Simulation summary

[GGA-PBEsol] Mg3H2Cl4, (100) thin film, about 7 Å thick (on the ordered crystal's own axes), with Br for the outermost Cl: CBM depth below vacuum = 3.05 eV
[r²SCAN] rhombohedral InAlO3 (R3c), (11-20) surface plane, 10.3 Å film: CBM depth below vacuum = 4.42 eV
[HSE] TiS3, neutral S vacancy (4-fold site) in a sheet, 32-atom cell (remark: doubtful): CBM depth below vacuum = 4.55 eV
[GGA-PBE] rhombohedral ZrSiC2 (R3m), (11-20) surface plane, 6.6 Å film: CBM depth below vacuum = 2.87 eV